First-principles data

compound; symmetry; case; theory; WF [eV]
La5ScZn4; -; (110) film, about 8 Å thick, with Hg for the outermost Zn; HSE06 hybrid DFT; 3.29
LaYIrGa; -; (010) film, about 10 Å thick (on the ordered crystal's own axes), with Sn for the outermost Ga; DFT (PBEsol); 3.21
(110)-oriented tetragonal Cu4PtRh surface; P4/mmm; 7.7 Å film; r2SCAN meta-GGA; 4.96
(110)-oriented cubic CoRuY2 surface; Fm-3m; 7.1 Å film; DFT (PBEsol); 3.76